Calculated properties

According to r2SCAN+rVV10, Ca2NpSe6Tl3 [C2/m, #12] has a computed direct band gap of 0.52 eV and a computed band gap with SOC of 0.52 eV.
According to HSE06, C6H14N4S2 [P-1, #2] has a computed direct band gap of 5.60 eV and a computed band gap with SOC of 5.56 eV.
At the HSE06 level, Sr2TiGeO6 [Fm-3m] shows a computed direct band gap of 4.40 eV and a computed band gap with SOC of 4.38 eV.
According to r2SCAN+rVV10, BeI4KNa [P2_1/m, #11] has a computed direct band gap of 4.42 eV and a computed band gap with SOC of 4.20 eV.